Simulation summary

| Compound | Space group | Theory | Theoretical bandgap energy [eV] |
|---|---|---|---|
| Pb2O3 | R3c | optB86b-vdW | 0.62 |
| La2NaSbO6 | R-3 | r2SCANh | 5.72 |
| Pt3Rb2Se4 | Fmmm | hybrid DFT (HSE06) | 1.86 |
| TlSrF3 | P4/nmm | hybrid DFT (HSE06) | 4.58 |
| Li4Ni2CoAlO8 | P-1 | DFT (r2SCAN) | 0.52 |
| GeS2Br6F6 | P-3 | HSE06+D3 | 3.54 |
| MnVTa | Imma | DFT (r2SCAN) | 0.00 |
| Tl2C6S | P-3m1 | hybrid DFT (HSE06) | 0.00 |